Computed values

With PBEsol on HSE06 geometries, we obtain for the N–Al complex (N_O–Al_Hf) in monoclinic hafnium(IV) oxide (charge -1, spin 1/2, on the O site with 3 Hf at a mean 2.08 Å, about C1 symmetry, nucleus: Hf with 6 O at 2.04 to 2.27 Å and 1 N at 2.20 Å, 2.2 Å from the atom with the most spin) (remark: this charge is never the stable one) a spin density integrated over the atom's Voronoi cell of -0.004 electrons.
With DFT-r2SCAN, we obtain for Hf0.5Zr0.5O2 (polar orthorhombic, No. 29) doped with Ga and Nb on 12.5% and 12.5% of the cation sites respectively (stress-free, one quasi-random Hf12Zr12Ga4Nb4O64 cell, lowest unconstrained path found for polarization reversal in 32 formula units) (remark: not checked against measurements; the saddle is unconfirmed) a ferroelectric switching barrier of 2.8 meV per formula unit.
With HSE06-D3//r²SCAN+rVV10, we obtain for iPrOH adsorbed on hydroxylated anatase TiO2(001), with 4.7 terminal OH per nm² (coverage 0.78 per nm², intact) (remark: not checked against measurements; the real surface's reconstruction is left out) an Ead (negative values indicate attraction to the surface) of -0.92 eV.
Calculations on the vacancy–O complex (V_N–O_N) in disilicon dinitride oxide in Cmc21 (charge -1, spin 1/2, about C1 symmetry, nucleus: N with 3 Si at 1.71 to 1.80 Å, 3.77 Å from the atom with the most spin) with DFT-HSE06 yield a l = 1 component of the spin population in the atom's PAW sphere of 0.023 electrons.
Calculations on the surface reaction TiBr4(ad) → TiBr3(ad) + Br(ad) on the Si termination of C54-TiSi2(111) in the presence of 17.6 preadsorbed Ti atoms per nm² (1.36 nm² cell) with r²SCAN+rVV10//rev-vdW-DF2 (remark: the same calculation in rev-vdW-DF2 missed its lab check on clean surfaces' barriers; the program warned about an electronic state; it may split as it lands; may include the slab's own magnetism) yield an activation energy (Ea) relative to the adsorbed reactant state of 0.17 eV.
Calculations on Sc dopant on the Hf site at the 180° (010) domain wall in orthorhombic Pca2_1 HfO2 (with the tetragonal pattern reversed and the polar layers in register, which is locally Pbca, charge -1, defect at (0, 0, 0) of the non-polar parent's cell, one defect per 53 Å² of wall, wall moving with oxygen crossing the cation plane) with LDA on r²SCAN+rVV10 geometries (remark: not checked against measurements) yield a domain-wall motion barrier without the defect, for the same wall area of 0.840 eV.
Calculations on gaseous MoF2(OH)⁺ (cation of: difluoro(hydroxo)molybdenum) with ωB97M-V//ωB97X-D3(BJ) yield a GS spin multiplicity of 3.
With HSE06-D3(BJ)//r²SCAN+rVV10, we obtain for the reaction O-[C5H13O2Si]* + HfCl4 → O-HfCl3* + [C5H13O2Si]Cl at a full inhibitor layer of trimethoxy(propyl)silane (bound by Si(nPr)(OMe)3 + H* → SiC5H13O2* + CH4O; 1.6 per nm²) on amorphous Ta2O5 with 4.7 OH per nm² (1.27 nm² cell) (remark: not checked against measurements; one patch of a glass that a learned potential made; the slab has a lower form) a TS energy relative to separated reactants of 0.32 eV, an activation energy from the adsorbed state of 1.96 eV, a reaction energy before product desorption, relative to the separated reactants of -0.87 eV and a reaction energy from the separated reactants to the separated products of 0.40 eV.
Calculations on a parallel bilayer of BN in Ab Bc stacking (at +4% biaxial strain, sites lettered from the bottom, anions in capitals) with optB86b-vdW (remark: not checked against measurements; sensitive to the choice of valence shells) yield a van der Waals gap (distance between facing atomic planes) of 3.265 angstrom.
Calculations on SiH(NMe2)3 adsorbed on α-cristobalite SiO2(101) with 2.4 OSiMe3 and 2.4 OH per nm² (coverage 0.61 per nm², intact) with r²SCAN+rVV10 (remark: distant slab atoms move, so it may depend on the cell's size; one of several forms of this termination) yield a surface distortion energy of 0.51 eV, a distortion energy of the adsorbate, E_dist,ads of 0.15 eV, an E_int between the deformed adsorbate and surface of -1.41 eV and a nonlocal dispersion contribution to the adsorption energy of -0.75 eV.
Calculations on P42/nmc HfO2 containing 6.25 cation% Y, compensating O vacancies on 1.56% and further uncompensated O vacancies on 1.56% of the O sites (stress-free, one quasi-random Hf30Y2O62 cell) with r²SCAN+rVV10 (remark: the tetragonal cell is distorted, and is tetragonal only on average) yield a Bader charge of Y (average) of 2.26 e, a Bader charge of Hf (average) of 2.69 e and a Bader charge of O (average) of -1.38 e.
With HSE06 on r²SCAN geometries, we obtain for an O atom (bonded to 1 In, 1 Ga and 2 Zn; 3.34 Å from the defect) at interstitial H (charge +1; as a hydroxyl; nearest metals In at 2.6 Å, In at 2.8 Å, Ga at 2.8 Å, In at 2.9 Å and Ga at 3.1 Å) in amorphous oxide with a metal composition of In:Ga:Zn = 2:1:1 (remark: such values missed their lab check; a learned potential made the glass) a ¹⁷O quadrupolar coupling constant C_Q of -1.93 MHz.
Calculations on CH3CHCH2_ad → CH2CHCH2_ad + H_ad on δ-Ni2Si (100) (Ni-terminated, axes b < a < c) with optB88-vdW//rev-vdW-DF2 (remark: the same calculation in rev-vdW-DF2 missed its lab check) yield an activation energy (Ea) relative to the adsorbed reactant state of 0.78 eV and an apparent activation energy relative to the gas-phase reactant of -0.59 eV.
Calculations on MgO in Fm-3m (in shear on (111) along [11-2], other stresses relaxed) with HSE06 on r²SCAN geometries (remark: past the first instability in r2SCAN; on a coarse k-mesh that may miss the band edges) yield a bandgap at the r2SCAN peak stress of 4.01 eV.
Calculations on the gas-phase reaction Al(CH3CH(CH3)O)(CH3)2 + Si(OH)(OSiH3)3 → Al(OSi(OSiH3)3)(CH3CH(CH3)O)(CH3) + CH4 (second reactant: a molecular model of a lone silanol; surface modeled: silica) with PBE0-D3(BJ)//ωB97X-D3(BJ) (remark: not checked against measurements; the new group bends back onto the metal, which a surface may not allow) yield a molar reaction enthalpy ΔrH at T = 298 K of -177.0 kJ/mol.
With r²SCAN+rVV10, we obtain for the reaction Ge-S + HF → Ge-F + H-S of one molecule with one Ge-S bond in amorphous GeS2 (at one 2.26 Å bond picked as typical, with the attacked Ge bonded to 4 S, and the leaving S to 2 Ge at an angle of 82° to the bond) (remark: this method missed its lab check on reaction energies; a learned potential made the glass) a ΔG_rxn (25 °C, each gas at 1 bar) of 0.26 eV, a ΔG_rxn (400 °C, each gas at 1 bar) of 0.79 eV and a ΔG_rxn (900 °C, each gas at 1 bar) of 1.46 eV.